Computed values

[r2SCAN meta-GGA] monoclinic Ca₆AgIn₃ (P2₁/m): mean Bader basin volume (Ca) = 17.2 Å³, mean Bader basin volume (Ag) = 47.2 Å³, mean Bader basin volume (In) = 48.2 Å³